First-principles data

crystal  space group  case  theory  volume per atom [Å^3/atom]
SnSi$_5$  P3m1, no. 156  -  DFT-LDA  22
InGaSeTe  Ima2, no. 46  ε$_{biax}$ = -2.4% in the (001) plane  PET-OMat-S (machine-learned potential)  29